Computed values

r2SCAN+rVV10 gives the band of the bend of OH bonded to Hf and Si (mixed with the bend of OH bonded to Si; motion of the slab's own bonds; the higher in wavenumber of 2 such; 2 modes per cell) at the reacting site before the step Hf-O-H* + HfCl4 → Hf-O-HfCl3* + HCl (earlier: HfCl4 binds at O-H and loses Cl as HCl, then H2O replaces the grafted group's Cl with OH, releasing HCl (three times)) on (101) surface of α-cristobalite SiO2 with 4.9 Q³ silanols/nm² (lateral cell size 1.6 nm²) (remark: such values missed their lab check in r2SCAN+rVV10) a harmonic wavenumber of the band's lowest mode of 996 cm-1, a harmonic wavenumber of the band's highest mode of 1015 cm-1, a harmonic wavenumber (as seen by a field normal to the surface) of 996 cm-1 and a harmonic wavenumber (as seen by a field parallel to the surface) of 1005 cm-1.
B2GP-PLYP-D3(BJ)//ωB97X-D3(BJ) gives the gas-phase dissociative electron attachment e⁻ + ZnCl(Me-amd) → ZnCl⁻ + Me-amd (Me-amd: N,N'-dimethylacetamidinato) (remark: not checked against measurements) a thermochemical threshold energy at 0 K of 1.73 eV.
DD-RSH-CAM predicts that vanadium (V, which isn't a vacancy) on Si's site in beta-Si3N4 [P63/m] has a distance from the V atom to its nearest neighbour, N (charge -2) of 1.99 Å and a displacement of the V atom from the lattice site (charge -2) of 0.16 Å.
r2SCAN with HSE06 band edges predicts that P at the O position in ZrO2 [P4_2/nmc] (under the most favourable growth conditions for the dopant, Δμ_P = -0.14 eV and Δμ_O = -4.09 eV relative to the elemental phases) (remark: not checked against measurements) has a formation energy with Fermi level at valence band top (charge +4) of -9.18 eV, a formation energy with Fermi level at valence band top (charge +3) of -5.73 eV, a formation energy with Fermi level at valence band top (charge +2) of -2.04 eV, a formation energy with Fermi level at valence band top (charge +1) of 0.72 eV, a formation energy with Fermi level at valence band top (charge 0) of 5.03 eV and a formation energy with Fermi level at valence band top (charge -1) of 8.02 eV.
B3LYP-D4/C-PCM gives the second transition state in the aqueous cleavage of the Si-Si bond of SiH2(OH)-SiH2F (a cluster model of silicon) by OH⁻ (3 further explicit waters, etchant at 1 mol/L, associative path; at this point: Si-Si breaks) a Si-Si distance (bond to the leaving group) of 2.911 Å and a magnitude of the imaginary frequency of 71 cm-1.
LAK on r2SCAN geometries predicts that 4H-SiC (P63mc) with Ge on 1.56% of the C sites (7.6×10²⁰ cm⁻³) (periodic array of neutral dopants, site beside 4 Si (quasi-cubic), at the undoped r2SCAN lattice, site symmetry 3m, no spin-orbit coupling) (remark: not checked against measurements; another form is close in energy, and other methods may prefer it) has a shift on doping of the fourth-lowest level into which the conduction band edge splits of 0.199 eV and a spectral weight of the fourth-lowest level into which the conduction band edge splits of 8 %.
HSE06 hybrid DFT predicts that Os at the Hf position in monoclinic HfO2 [P2_1/c] (lowest-energy configuration for each charge state) (remark: the supercell may bias an open shell's anisotropy; not checked against measurements) has a lowest principal value of the elastic dipole (positive if it expands the crystal) (charge +1, Fermi level at the valence band top) of -11.9 eV, a middle principal value of the elastic dipole (positive if it expands the crystal) (charge +1, Fermi level at the valence band top) of -1.9 eV and a highest principal value of the elastic dipole (positive if it expands the crystal) (charge +1, Fermi level at the valence band top) of 5.2 eV.
r2SCAN ΔSCF on HSE06 geometries predicts that an O atom (bonded to 1 H at 0.96 Å and 1 Si at 1.64 Å with an angle of 112°; bonded to the added H; 2.0 Å into the amorphous SiO2 from the interface) at interstitial H (charge +1; 2.2 Å into the amorphous SiO2 from the interface) in a stack of monoclinic HfO2(001)/amorphous SiO2 stack (remark: atoms' shifts narrowly missed their lab check; one small model of the interface; includes a wider rearrangement of the stack) has a core-level O 1s binding-energy shift (relative to the same atom without the defect) of 0.72 eV.
RPBE ΔSCF on r2SCAN+rVV10 geometries gives a Cl atom (bonded to Mo, and to 3 W of the surface; one of 2 alike) of intact adsorbed MoCl5 on bare (110)-oriented tungsten surface (at a coverage of 0.88/nm²) (remark: its lab check passed, but had no case like this; may be in another magnetic state; at best metastable, as a reacted form is lower) a core-level Cl 2p3/2 binding energy (from the Fermi level, calibrated to one measured line) of 199.56 eV.
r2SCAN+rVV10 on rescaled rev-vdW-DF2 geometries predicts that Ti filling a single Rh vacancy 3.3 Å beneath the MnP-type RhSi(011) surface with Si termination (b < a < c setting) (remark: the same calculation in rev-vdW-DF2 missed its lab check on pure metals) has a substitution energy (Ti taken from solid Ti, Rh returned to solid Rh) of 0.88 eV.
harmonic transition-state theory on rev-vdW-DF2 gives SiIN(CH3)2* → SiN(CH3)2* + I* on the Si-terminated NbSi2(10-12) surface (remark: this method missed its lab check on barriers) a log10 of the forward rate constant in s⁻¹ (200 °C) of 8.4, a log10 of the forward rate constant in s⁻¹ (300 °C) of 9.2, a log10 of the forward rate constant in s⁻¹ (400 °C) of 9.8 and a log10 of the backward rate constant in s⁻¹ (300 °C, per site at unit coverages) of 3.4.
rev-vdW-DF2 predicts that NH3 adsorbed on Ir(111) precovered with 1.9 (EtCp) per nm² (1.61 nm² cell) has a shortest bond from adsorbate N to surface Ir of 2.15 Å and a N-H bond length within the adsorbate of 1.03 Å.